DFT results

B2GP-PLYP-D3(BJ)//ωB97X-D3(BJ) run on the gas-phase dissociative ionization e⁻ + AlH3(NMe3) → AlH2(NMe3) + H⁺ + 2 e⁻ (remark: not checked against measurements) finished: thermochemical threshold energy at 0 K = 17.27 eV
r2SCAN-D4//ωB97X-D3(BJ) run on gas-phase electron-impact dissociative ionization GeBr2I + e⁻ → I⁺ + GeBr2 + 2e⁻ (remark: not checked against measurements) finished: thermochemical threshold energy at 0 K = 11.46 eV
PBE0-D3(BJ)//ωB97X-D3(BJ) run on gas-phase ion-pair formation e⁻ + GaMe2(iPr) → GaMe(iPr)⁺ + CH3⁻ + e⁻ (remark: not checked against measurements) finished: thermochemical threshold energy at 0 K = 8.92 eV
B2GP-PLYP-D3(BJ)//ωB97X-D3(BJ) run on non-resonant production of the fragment ion pair Os⁺ + OH⁻ by electron impact on gaseous Os(OH) (remark: not checked against measurements; includes a large, rough spin-orbit shift) finished: thermochemical threshold energy at 0 K = 10.29 eV
ωB97M-V//ωB97X-D3(BJ) run on the gas-phase dissociative ionization e⁻ + BCl(NH3) → BCl⁺ + NH3 + 2 e⁻ (remark: not checked against measurements) finished: thermochemical threshold energy at 0 K = 10.15 eV
B2GP-PLYP-D3(BJ)//ωB97X-D3(BJ) run on reaction Rh(OH)(g) + e⁻ → Rh⁻(g) + OH(g) (remark: not checked against measurements; an atom's spin-orbit lowering may be too small) finished: thermochemical threshold energy at 0 K = 1.98 eV
PBE0-D3(BJ)//ωB97X-D3(BJ) run on gas-phase electron-impact dissociative ionization Ga(OAc)3 + e⁻ → OAc⁺ (rearranged) + Ga(OAc)2 + 2e⁻ (remark: not checked against measurements) finished: thermochemical threshold energy at 0 K = 12.23 eV
PBE0-D3(BJ)//ωB97X-D3(BJ) run on gas-phase dissociative ionization e⁻ + ZnCl(hfac) → Zn(hfac) + Cl⁺ + 2 e⁻, hfac: hexafluoroacetylacetonato (remark: not checked against measurements) finished: thermochemical threshold energy at 0 K = 17.36 eV
B2GP-PLYP-D3(BJ)//ωB97X-D3(BJ) run on the gas-phase dissociative electron attachment e⁻ + Mo(SiH3)F5 → Mo(SiH3)F4⁻ + F (remark: not checked against measurements) finished: thermochemical threshold energy at 0 K = 0.29 eV
r2SCAN-D4//ωB97X-D3(BJ) run on polar dissociation of an isolated Ru(CO)4(N2) molecule to Ru(CO)4⁻ and N2⁺ by electron impact (remark: not checked against measurements) finished: thermochemical threshold energy at 0 K = 13.87 eV
B2GP-PLYP-D3(BJ)//ωB97X-D3(BJ) run on dissociative ionization of gaseous RuF2(CO)2 by electron impact to give RuF2(CO) + CO⁺ + 2 e⁻ (remark: not checked against measurements; a ground state's spin is unsure) finished: thermochemical threshold energy at 0 K = 15.52 eV
PBE0-D3(BJ)//ωB97X-D3(BJ) run on the gas-phase dissociative electron attachment e⁻ + Ni(CO)2(OH2) → Ni(CO)2⁻ + H2O (remark: not checked against measurements; the double hybrid and the other functionals disagree) finished: thermochemical threshold energy at 0 K = -0.17 eV
ωB97M-V//ωB97X-D3(BJ) run on gas-phase dissociative electron attachment e⁻ + ZnEt(OSiMe3) → ZnEt⁻ + OSiMe3 (remark: not checked against measurements) finished: thermochemical threshold energy at 0 K = 3.76 eV
r2SCAN-D4//ωB97X-D3(BJ) run on the gas-phase dissociative electron attachment e⁻ + CH2ClI → CHClI + H⁻ (remark: not checked against measurements) finished: thermochemical threshold energy at 0 K = 3.15 eV
CCSD(T)//ωB97X-D3(BJ) run on the gas-phase dissociative ionization e⁻ + HfF4(NH3) → HfF3(NH3)⁺ + F + 2 e⁻ (remark: not checked against measurements) finished: thermochemical threshold energy at 0 K = 12.93 eV
B2GP-PLYP-D3(BJ)//ωB97X-D3(BJ) run on electron-induced dipolar dissociation of gaseous WHF into H⁻ and WF⁺ (remark: not checked against measurements) finished: thermochemical threshold energy at 0 K = 10.49 eV